Simulation summary

According to MACE-MPA-0 (machine-learned potential), BaO$_{3}$RhSr (C2/m, #12) has a bulk modulus of 95 GPa.

According to SOGGA, Mo$_{2}$NbNi$_{2}$Ti$_{7}$ (I4mm, #107) has a volume of 14.9 Å³ per atom.

At the HSEsol level, Ti-site vanadium in a sheet of HfTe$_{6}$Ti$_{2}$ (site fraction 1/8) (remark: doubtful) shows a work function of 5.14 eV.

At the DFT-r2SCAN level, CsCl-type PdSc shows a lattice constant a of 3.292 Å. As measured, it has a = 3.282 Å (CsCl type).

At the HSE12s level, a (110)-oriented surface of CaRh$_{5}$Y$_{4}$ (P4/mmm, #123) (7.2 Å thick) shows a density of states within about 0.2 eV of the Fermi level of 0.579 states/eV per atom.

At the DFT-PBEsol level, a (001)-oriented surface of Co$_{5}$Mn$_{6}$Pt (Immm, #71) (6.1 Å thick) shows a surface energy of 2.81 J/m².

According to rSCAN, a neutral Al vacancy (V$_{\mathrm{Al}}$) in Al$_{3}$Ga$_{2}$Mg$_{3}$Pd (P31m, #157) (27-atom supercell, referenced to the pure elements) (remark: doubtful: it includes the strain energy of another functional's geometry) has a formation energy of 1.52 eV.

At the DFT-r2SCAN level, a (100)-oriented surface of Cd$_{4}$S$_{4}$SeZn (Imm2, #44) (8.1 Å thick) shows a surface energy of 0.43 J/m².